We ran r²SCAN on Ir2InGa [P4/mmm] and found that its permittivity at 633 nm (ε1) is 0.91 and its permittivity at 633 nm (ε2) is 12. We ran r²SCAN on AgAu<sub>3</sub>Sn<sub>2</sub> [Cmcm] and found that its permittivity at 633 nm (ε1) is -14 and its permittivity at 633 nm (ε2) is 20. When Ba<sub>2</sub>Au<sub>4</sub>Ge<sub>3</sub>Bi [P-4m2] is calculated with r²SCAN, the permittivity at 633 nm (ε1) is -1.3 and the permittivity at 633 nm (ε2) is 11. We ran r²SCAN on pyrite CuS<sub>2</sub> and found that its permittivity at 633 nm (ε1) is 0.66 and its permittivity at 633 nm (ε2) is 1.2. We ran r²SCAN on Ba<sub>2</sub>MgGa<sub>4</sub>Sn<sub>3</sub> [P-4m2] and found that its permittivity at 633 nm (ε1) is -0.24 and its permittivity at 633 nm (ε2) is 23. We ran r²SCAN on TaNb<sub>2</sub>Sn [P4<sub>2</sub>/mmc] and found that its permittivity at 633 nm (ε1) is 1.9 and its permittivity at 633 nm (ε2) is 25. When Mg<sub>2</sub>CuAg [P4/mmm] is calculated with r²SCAN, the permittivity at 633 nm (ε1) is -14 and the permittivity at 633 nm (ε2) is 23. We ran r2SCAN+rVV10 on LiAgBr<sub>3</sub> [Cc] and found that its permittivity at 633 nm (ε1) is 0.45 and its permittivity at 633 nm (ε2) is 3.4.